Calculated properties

At the r2SCAN+rVV10 level, a single Au adatom on Ta(110) shows a d_min(adatom–Ta) at the saddle point of the lowest-energy hopping path of 2.63 Å, a saddle-point height over the outermost atom of the clean surface, lowest-energy hopping path of 2.11 Å, a q_Bader(TS), lowest-barrier hop of -0.72 e and an abs(m_s) of the adatom from Hirshfeld partitioning, saddle point of the lowest-barrier hop of 0.00 μB.
According to r2SCAN+rVV10, a rutile TiO2 supercell (8 formula units) containing 1 oxygen vacancy and 2 Al substituting for Ti (film orientation: (110), biaxial strain: 0%, space group: Cm, configuration: lowest in energy found) (remark: not checked against measurements) has an O contribution to the valence band maximum of 0.98, a fraction of Ti character at the bottom of the conduction band of 0.89 and a fraction of O character at the bottom of the conduction band of 0.09.
According to a collision-limit estimate on ωB97M-V//PBE0-D3(BJ), the gas-phase reaction As(SH)3 → As(SH)2 + SH (remark: not checked against measurements) has an upper-bound log10 k(p→∞) at 200 °C, with k in s⁻¹ of -8.1, an upper-bound log10 k(p→∞) at 300 °C, with k in s⁻¹ of -3.6 and an upper-bound log10 k(p→∞) at 400 °C, with k in s⁻¹ of -0.4.
According to r2SCAN on r2SCAN+rVV10 geometries, an M-phase (P21/c) HfO2 (110) film with 8 layers of metal ions and vacuum on both sides (adsorbate density 1 NH3/38 Å² on each face) (remark: not checked against measurements; sensitive to the arrangement of H) has a vacuum-level difference ΔE_vac between the two sides (absolute value) of 0.00 eV.
At the ωB97M-V/SMD//B3LYP-D4 with no outer waters level, [Ge(C2H4NO2)2(OH)2] in aqueous solution (octahedral, singlet, ligand bound by 2 amine N and 2 carboxyl O; ligand, in any protonation state: glycinate) shows an IAO partial charge of Ge of 1.64 e, a mean intrinsic atomic orbital charge per glycinate ligand of -0.31 e, an average net charge per OH⁻ ligand from IAO population analysis of -0.51 e and a charge of the most positive hydrogen atom in the intrinsic atomic orbital basis of 0.399 e.
At the r2SCAN on r2SCAN+rVV10 geometries level, an O atom (bonded to W) of gaseous tetrafluorooxotungsten (WOF4) (isolated-molecule calculation) shows a ground-state QTAIM charge of O of -0.77 e and a net Bader charge of the core-ionized oxygen atom, core-hole charge included of -0.44 e.
At the GGA-PBEsol level, an Ag_i center in HfZrO4 (hafnium zirconium oxide) (space group Pc, #7) (atomically ordered alloy, minimum-energy site along the migration pathway) (remark: a rival form or path lies close; not checked against measurements) shows a lowest eigenvalue of the elastic dipole tensor in charge state +1, with the Fermi level at the VBM (positive for lattice expansion) of 16.4 eV, an intermediate principal value of the elastic dipole tensor (positive = expansive) for charge state +1, Fermi level at the VBM of 21.4 eV and a largest principal elastic dipole component, q = +1, Fermi level referenced to and set at the VBM (positive sign for lattice dilation) of 26.4 eV.
According to r2SCAN+rVV10, vacancy-compensated La-doped Pca2₁ Hf0.5Zr0.5O2, La on 6.25% of cation sites and vacancies on 1.56% of O sites ((111) film with ε_xx = ε_yy = +2% in the film plane, one Hf15Zr15La2O63 SQS supercell, homogeneous reversal via space group Pbcm, O atoms traversing the cation planes) (remark: not checked against measurements) has a polarisation switching barrier of 145.6 meV per formula unit, an energy difference between the reversed and initial states at fixed dopant positions of 0.1 meV per formula unit, a switched charge density along c divided by two (P_s) of 68.9 μC/cm² and an out-of-plane P_s of 39.1 μC/cm².
According to PBE0-D3(BJ), the gas-phase reaction [LaEt3]2 → 2 LaEt3 (remark: not checked against measurements) has an enthalpy of dissociation at 298 K of 182.9 kJ mol⁻¹ and an entropy of reaction at 298 K and 1 bar of 190 J/(mol K).
According to PBEsol on HSE06 geometries, a Va_Ga center in beta-Ga2O3 (charge +2, spin 3/2, on the Ga site with 4 O at a mean 1.84 Å, about C1 symmetry, nucleus: Ga with 4 O at 1.83 to 1.87 Å, 6.17 Å from the atom with the most spin, mean of 2 alike) (remark: a lower, rearranged state exists; the state is in doubt; the ground state is unsure) has an e²qQ/h for ⁶⁹Ga of -20.7 MHz and a N↑ − N↓ in the atom's Voronoi cell of -0.002 electrons.
According to RPBE//rev-vdW-DF2, the reaction SiClN(C(CH3)(NCH(CH3)2))(CH(CH3)2)* → SiN(C(CH3)(NCH(CH3)2))(CH(CH3)2)* + Cl* on Ni-terminated δ-Ni2Si(100) (axes b < a < c) has an activation energy (E_a) relative to the adsorbed reactant state of 0.28 eV.
At the r2SCAN+rVV10 level, w-Al0.67Sc0.33N:B with B at 16.7% of cation sites (cell relaxed to zero stress, single Al24Sc16B8N48 SQS, lowest-energy polarization inversion path found with no imposed uniformity, 48 f.u.) (remark: not checked against measurements) shows a polarisation switching barrier of 57.7 meV per formula unit.
At the harmonic transition-state theory on RPBE//rev-vdW-DF2 level, the reaction AlH2(acac)* → AlH(acac)* + H* on Cu(111) (acac: acetylacetonate) (remark: the saddle is mainly another motion than the bond's breaking; further bonds break past the saddle) shows a base-10 logarithm of the forward reaction rate constant in s⁻¹ at 200 °C of 13.0, a base-10 logarithm of the forward reaction rate constant in s⁻¹ at 300 °C of 13.1, a base-10 logarithm of the forward reaction rate constant in s⁻¹ at 400 °C of 13.1, a log₁₀(k_−1/s⁻¹), reverse step, per site with θ = 1 for each reacting adsorbate, T = 300 °C of 10.9 and a log10 of the reaction probability per incident gas molecule at 300 °C of -2.7.
According to rev-vdW-DF2, Rh(acac)(cod) adsorbed on Rh(111) precovered with 2.5 CH3 per nm² (1.57 nm² cell, acac: acetylacetonate, cod: 1,5-cyclooctadiene) (remark: the layer rearranges into a higher form than its reference, and a lower one may exist; the search may have missed a lower arrangement of the layer) has a longest Rh-C bond length in the adsorbate of 2.14 Å.
According to rev-vdW-DF2//r2SCAN+rVV10, the reaction H2S(g) → S(surface) + H2(g) on initially bare Ni(111), after adsorbing 1.6 S per nm² (0.62 nm² cell) (remark: r2SCAN+rVV10 missed its lab check; its electronic state is in doubt) has a mean ΔE_rxn from zero up to this coverage of -2.04 eV.
At the HSE06 on r2SCAN+rVV10 geometries level, antipolar orthorhombic (Pbca) ZrO2 with Ce on 12.5% of the cation sites, with the dopants filling adjacent cation planes in turn, normal to the polar phase's c axis (stress-free, Zr28Ce4O64 cell) (remark: not checked against measurements) shows an energy referenced to the polar Pca21 structure of -2.3 meV per formula unit.
According to LAK on r2SCAN geometries, an O atom (bonded to 2 In and 2 Zn at 2.06 to 2.16 Å) in low-density amorphous InGaZnO4 (4.75 g/cm³) (no defects, quench #8) (remark: such values missed their lab check; a learned potential made the glass; the sign means little, as η is near 1) has a ¹⁷O quadrupole coupling constant (C_Q) of -2.79 MHz.
At the r2SCAN molecular dynamics level, the recoil ejection of Cl from the surface of clean TiN(100) surface after addition of 2.8 Cl/nm² (primary knock-on atom Cl in the topmost position, 1 Cl–Ti bond to the slab, directed along the normal toward vacuum, 0.71 nm² cell, 0 K) (remark: not checked against measurements; the fragment may still share charge with the slab where its flight was stopped) shows a threshold recoil energy of 4.21 eV and a ratio of threshold recoil energy to frozen-atom removal energy of 0.97.
According to r2SCAN + a Boltzmann size-effect model, Ti2PbC (space group P63/mmc) ((0001) top surface, current in that plane and perpendicular to [11-20], single crystal with fully diffuse surfaces) (remark: not checked against measurements; its bulk resistivity comes from a calculation that missed its lab check) has a 295 K resistivity of a 5 nm-thick film of 18.7 uOhm cm, a 295 K resistivity of a 10 nm-thick film of 16.6 uOhm cm and a 295 K resistivity of a 20 nm-thick film of 15.6 uOhm cm.
At the RPBE level, a single Ir adatom at an A-type step on Ir(111) with 50% Zn in the edge row, at every other site (remark: the same calculation in r2SCAN+rVV10 missed its lab check on metal adatoms; the adatom is metastable, as it's lower once it enters or rearranges the surface; the added element's arrangement is assumed) shows an E_ad at the lower side of the step edge (isolated-atom reference, negative = stable) of -6.017 eV.
According to ωB97M-V//ωB97X-D3(BJ), the gas-phase dissociation GeCl2Br⁺ → GeCl2 + Br⁺ (remark: not checked against measurements) has a D(0 K) of 4.61 eV.
According to CCSD(T)//ωB97X-D3(BJ), the gas-phase dissociative electron attachment e⁻ + ZrO(OH) → Zr(OH)⁻ + O (remark: not checked against measurements) has a thermodynamic energy threshold E_thr at 0 K of 7.22 eV.
According to r2SCAN+rVV10, the ligand transfer F* + TiCl4 → Cl* + TiFCl3, which hands Cl to a top Hf atom (originally bonded to 6 F) on (100)-oriented HfF4 surface (1.52 nm² surface cell) has a ΔZPE of adsorption before reaction of 0.05 eV and a zero-point correction to ΔE_r, non-interacting reactants to non-interacting products of 0.00 eV.
According to transition-state theory on rev-vdW-DF2//r2SCAN+rVV10, the reaction N-H* + HfCl4 → N-HfCl3* + HCl at a full inhibitor layer of pivalic acid (bound by tBuCOOH + NH2* → C5H9O2* + NH3; 3.4 per nm²) on amorphous Si3N4 with 4.3×10¹⁴ cm⁻² NH2 and 4.3×10¹⁴ cm⁻² NH (10 Pa gas pressure, 1.16 nm² cell) (remark: not checked against measurements; from a constrained structure, not a true saddle; its edge-sharing tetrahedra may be unusually reactive; one patch of a glass that a learned potential made; the slab has a lower form; with estimated vibrations) has an activation energy for reaction out of the adsorbed state from the Arrhenius equation at 250 °C of 3.71 eV, a log10 k_fwd (k_fwd in s⁻¹, adsorbed reactant) at 250 °C of -24.9 and a log10 of the reactive sticking probability at 250 °C of -39.3.
At the TASK level, an O vacancy with 2 N in place of 2 O beside it near the interface of amorphous SiO2 on amorphous InGaZnO4 (model 2) (1.2 Å into the amorphous InGaZnO4 from interface 1) (remark: one site in one model; the glass itself may hold the carrier; includes a wider rearrangement of the stack; the same calculation in HSE06 missed its lab check) shows a (+1/0) charge transition level above the a-InGaZnO4 VBM of 0.41 eV.
According to transition-state theory on HSE06-D3(BJ)//r2SCAN+rVV10, the reaction O-H* + SiCl4 → O-SiCl3* + HCl on amorphous Si2N2O surface model with NH2, OH and NH groups at respective areal densities of 1.7, 3.4 and 3.4 nm⁻² (10 Pa gas pressure, 1.18 nm² cell) (remark: r2SCAN+rVV10 missed its lab check on sticking probabilities; its edge-sharing tetrahedra may be unusually reactive; one patch of a glass that a learned potential made; the slab has a lower form; with estimated vibrations) has a lg(r_net / s⁻¹) per site, competing pathways excluded, T = 150 °C of -0.3, a lg(r_net / s⁻¹) per site, competing pathways excluded, T = 250 °C of -0.3, a lg(r_net / s⁻¹) per site, competing pathways excluded, T = 350 °C of -0.3 and a lg(r_net / s⁻¹) per site, competing pathways excluded, T = 450 °C of -0.3.
At the rev-vdW-DF2//r2SCAN+rVV10 level, the reaction Mo(MeCp)(CO)2(NO) → O* + C8H7MoNO2* (Mo(MeCp)(CO)2(NO) = dicarbonyl(methylcyclopentadienyl)(nitrosyl)molybdenum) at a full inhibitor layer of acetylacetone (enol) (bound by Hacac → C5H7O2* + ½ H2; 2.7 per nm²), less one molecule per cell, on bare (110) face of tungsten (1.48 nm² supercell) (remark: not checked against measurements) shows a reaction energy with the products still adsorbed, referenced to the separated reactants of -8.70 eV.
According to r2SCAN+rVV10//rev-vdW-DF2, the reaction CH3O* → HCHO* + H* on Si-terminated NbSi2(10-12) (remark: not checked against measurements; the surface itself rearranges) has a Δ_rE for separately adsorbed species of 0.25 eV.
According to PBE0-D3(BJ), gaseous SnCl3(OSiMe3) has a permanent electric dipole moment of 1.95 D, a HOMO energy level of -8.40 eV, a computed energy difference between the LUMO and the HOMO of 5.73 eV, a ZPVE of 312.1 kJ mol⁻¹, a standard entropy S° at 298 K of 532 J/(mol K) and a harmonic vibrational frequency of the most intense IR band of 934 cm^-1.
At the r²SCAN level, a Ga atom (bonded to 4 O; to 5 O without the defect; 3.51 Å from the defect) at an O vacancy holding one H (charge +1; as H on metal; the missing O was bonded to 1 Ga and 3 Zn; nearest metals Zn at 1.7 Å, Zn at 1.8 Å, Zn at 2.6 Å, Ga at 3.2 Å and Ga at 3.2 Å) in amorphous Ga-Zn oxide (Ga:Zn = 1:1) (remark: not checked against measurements; a learned potential made the glass; includes a lasting rearrangement of the glass; without the cell's charged background, about 0.2 eV higher per unit of positive charge; with the core hole its sign may differ) shows an initial-state chemical shift of the Ga 1s binding energy from its mean in the defect-free film of 0.31 eV and an initial-state Ga 1s core-level binding energy shift relative to the same atom in the defect-free structure of 0.20 eV.
At the r²SCAN level, cleavage fracture on a (0001) plane decorated with Ti_Ru substitutional defects in Ru (space group P6_3/mmc, #194) (titanium sheet concentration 3.95/nm², equivalent to 1 in every 4 primitive planar cells, neutral supercell, split at an interlayer distance of 2.13 Å and then relaxed, Ti on the exposed face) shows a workfunction (of the face with Ti) of 4.8 eV.
At the LDA level, rutile-structured TiO2 with Ti-site Hf substitution (1 in 8 f.u.) ((101) film commensurately strained to IrO2, P-1 symmetry, axes in the ideal rutile setting) (remark: the same calculation in r2SCAN+rVV10 missed its lab check; for one orientation of the dopants; r2SCAN+rVV10 missed a lab check of how strain shifts anatase's soft mode; undoped rutile TiO2 comes out much too soft) shows a soft TO mode frequency for E ∥ a of 41 cm^-1, a soft-mode frequency ω_s in the b direction of 41 cm^-1, a c-axis soft-mode frequency of 41 cm^-1, a fraction of the a-axis ionic permittivity due to the soft mode of 0.59, a fraction of the b-axis ionic permittivity due to the soft mode of 0.48 and a c-axis soft-mode contribution normalized to the c-axis ionic dielectric constant of 0.17.